DFT results

formula, space group, method, mean density of states in a window of roughly ±0.4 eV centred on EF [states/eV per atom], TiNb2–ZrNb2 mixing energy (I4/mmm endmembers as reference) [meV atom⁻¹]
ZrTi2Nb6, Fmmm, vdW-DF3-opt2, 1.525, 14.57